First-principles data

crystal, case, theory, remark, result
GaAlAs2 in the P-4m2 structure with 6.25% substitution of Al by C (6.8×10²⁰ cm⁻³), "ordered alloy, neutral dopants in a periodic supercell, undoped r2SCAN lattice parameters, without SOC", LAK on r2SCAN geometries, not checked against measurements, magnetic moment per dopant atom 0.96 μ_B; magnetic moment of the carbon atom 0.13 μ_B; spin magnetic moment on the atoms coordinating C 0.21 μ_B
InP (F-43m) with Pb on 1.56% of the In sites (3.1×10²⁰ cm⁻³), "periodic array of neutral dopants, at the undoped r2SCAN+rVV10 lattice, no spin-orbit coupling", r2SCAN, not checked against measurements, magnetic moment per dopant atom 0.92 μ_B; magnetic moment of the lead atom 0.13 μ_B; spin magnetic moment on the atoms coordinating Pb 0.40 μ_B
β-Ga2O3 (space group C2/m) doped with 3.2×10²¹ cm⁻³ V (8.33% substitution on the Ga sublattice), "neutral dopants periodically arranged on sites with 6-fold oxygen coordination, undoped lattice constants from r2SCAN, SOC omitted", TASK on r2SCAN geometries, not checked against measurements, magnetic moment per dopant atom 2 μ_B; magnetic moment of the vanadium atom 1.98 μ_B; spin magnetic moment on the atoms coordinating V -0.16 μ_B
rutile GeO2 (P42/mnm) with Nb/(Nb+Ge) = 6.25% (2.2×10²¹ cm⁻³), "without spin-orbit coupling, periodic arrangement of neutral dopant atoms, undoped bulk r2SCAN cell dimensions", r2SCAN, not checked against measurements, magnetic moment per dopant atom 1 μ_B; magnetic moment of the niobium atom 0.76 μ_B; spin magnetic moment on the atoms coordinating Nb -0.05 μ_B
2H-MoTe2 (space group P63/mmc) with Re replacing 3.12% of the Mo atoms (4.1×10²⁰ cm⁻³), "3D bulk layered phase, charge-neutral ordered dopants, undoped r2SCAN+rVV10 cell, mm2 dopant site, no spin-orbit", r2SCAN on r2SCAN+rVV10 geometries, "not checked against measurements; another form is close in energy, and other methods may prefer it", magnetic moment per dopant atom 1 μ_B; magnetic moment of the rhenium atom 0.48 μ_B; spin magnetic moment on the atoms coordinating Re 0.01 μ_B
2H-MoSe2 (space group P63/mmc) with Cl replacing 2.08% of the Se atoms (6.7×10²⁰ cm⁻³), "3D bulk layered phase, charge-neutral ordered dopants, undoped r2SCAN+rVV10 cell, 3m dopant site, no spin-orbit", HSE06 on r2SCAN+rVV10 geometries, "not checked against measurements; another form is close in energy, and other methods may prefer it; unreliable, as the coarse k-mesh may polarize the carriers falsely", magnetic moment per dopant atom 0.19 μ_B; magnetic moment of the chlorine atom 0.00 μ_B; spin magnetic moment on the atoms coordinating Cl 0.19 μ_B
2H-MoTe2 (space group P63/mmc) with F replacing 2.08% of the Te atoms (5.4×10²⁰ cm⁻³), "bulk layered crystal, periodic neutral dopants, undoped r2SCAN+rVV10 lattice, site symmetry m, no SOC", LAK on r2SCAN+rVV10 geometries, "not checked against measurements; another form is close in energy, and other methods may prefer it", magnetic moment per dopant atom 1 μ_B; magnetic moment of the fluorine atom 0.03 μ_B; spin magnetic moment on the atoms coordinating F 1.12 μ_B
MgZnO2 (Pmc21) with W on 3.12% of the Mg sites (6.6×10²⁰ cm⁻³), "ordered alloy, periodic array of neutral dopants, at the undoped r2SCAN lattice, site symmetry m, no spin-orbit coupling", r2SCAN, "not checked against measurements; another form is close in energy, and other methods may prefer it", magnetic moment per dopant atom 2.82 μ_B; magnetic moment of the tungsten atom 1.83 μ_B; spin magnetic moment on the atoms coordinating W 0.29 μ_B
InAlP2 (P-4m2) with Ge on 6.25% of the In sites (6.8×10²⁰ cm⁻³), "ordered alloy, periodic array of neutral dopants, at the undoped r2SCAN lattice, no spin-orbit coupling", LAK on r2SCAN geometries, not checked against measurements, magnetic moment per dopant atom 1 μ_B; magnetic moment of the germanium atom 0.20 μ_B; spin magnetic moment on the atoms coordinating Ge 0.29 μ_B
InAlP2 in the P-4m2 structure with 3.12% substitution of Al by Ge (3.4×10²⁰ cm⁻³), "ordered alloy, neutral dopants in a periodic supercell, undoped r2SCAN lattice parameters, without SOC", TASK on r2SCAN geometries, not checked against measurements, magnetic moment per dopant atom 0.99 μ_B; magnetic moment of the germanium atom 0.21 μ_B; spin magnetic moment on the atoms coordinating Ge 0.32 μ_B
Si (Fd-3m) with Zn on 3.12% of the Si sites (1.5×10²¹ cm⁻³), "periodic array of neutral dopants, at the undoped r2SCAN lattice, no spin-orbit coupling", HSE06 on r2SCAN geometries, "not checked against measurements; unreliable, as the coarse k-mesh may polarize the carriers falsely", magnetic moment per dopant atom 2 μ_B; magnetic moment of the zinc atom 0.18 μ_B; spin magnetic moment on the atoms coordinating Zn 0.40 μ_B
cubic ZnS (F-43m) doped with In on 6.25% of the Zn sites (1.6×10²¹ cm⁻³), "without spin-orbit coupling, periodic arrangement of neutral dopant atoms, undoped bulk r2SCAN cell dimensions", HSE06 on r2SCAN geometries, not checked against measurements, magnetic moment per dopant atom 1 μ_B; magnetic moment of the indium atom 0.34 μ_B; spin magnetic moment on the atoms coordinating In 0.38 μ_B
2H-MoSe2 (space group P63/mmc) with F replacing 1% of the Se atoms (3.2×10²⁰ cm⁻³), "bulk layered crystal, periodic neutral dopants, undoped r2SCAN+rVV10 lattice, site symmetry m, no SOC", LAK on r2SCAN+rVV10 geometries, "not checked against measurements; another form is close in energy, and other methods may prefer it", magnetic moment per dopant atom 1 μ_B; magnetic moment of the fluorine atom 0.04 μ_B; spin magnetic moment on the atoms coordinating F 1.01 μ_B
Mg-doped 3C-SiC (F-43m) with 3.12% of the Si sites substituted (1.5×10²¹ cm⁻³), "without spin-orbit coupling, periodic arrangement of neutral dopant atoms, undoped bulk r2SCAN cell dimensions", TASK on r2SCAN geometries, not checked against measurements; its carriers are neither clearly free nor bound, magnetic moment per dopant atom 2 μ_B; magnetic moment of the magnesium atom 0.05 μ_B; spin magnetic moment on the atoms coordinating Mg 0.72 μ_B
AlSb (F-43m) with 6.25% of the Al atoms replaced by C (1.1×10²¹ cm⁻³), "periodic impurity array (q = 0), undoped r2SCAN+rVV10 latt. params., w/o SOC", r2SCAN, not checked against measurements, magnetic moment per dopant atom 0.43 μ_B; magnetic moment of the carbon atom 0.05 μ_B; spin magnetic moment on the atoms coordinating C 0.13 μ_B
cubic BN (F-43m) with Cd on 3.12% of the B sites (2.7×10²¹ cm⁻³), "periodic array of neutral dopants, at the undoped r2SCAN lattice, no spin-orbit coupling", r2SCAN, not checked against measurements, magnetic moment per dopant atom 1 μ_B; magnetic moment of the cadmium atom 0.14 μ_B; spin magnetic moment on the atoms coordinating Cd 0.46 μ_B
ZnSe (F-43m) with 6.25% of the Zn atoms replaced by Ga (1.4×10²¹ cm⁻³), "without spin-orbit coupling, periodic arrangement of neutral dopant atoms, undoped bulk r2SCAN cell dimensions", LAK on r2SCAN geometries, not checked against measurements; its carriers are neither clearly free nor bound, magnetic moment per dopant atom 0.96 μ_B; magnetic moment of the gallium atom 0.29 μ_B; spin magnetic moment on the atoms coordinating Ga 0.34 μ_B
MgZnO2 in space group Pmc2₁ doped to 2.6×10²¹ cm⁻³ with Nb on the Zn sublattice (12.5% of sites), "chemically ordered alloy, neutral supercell dopants, host r2SCAN lattice constants, m site symmetry, SOC neglected", LAK on r2SCAN geometries, "not checked against measurements; the host is distorted throughout the cell; another form is close in energy, and other methods may prefer it", magnetic moment per dopant atom 1 μ_B; magnetic moment of the niobium atom 0.79 μ_B; spin magnetic moment on the atoms coordinating Nb 0.04 μ_B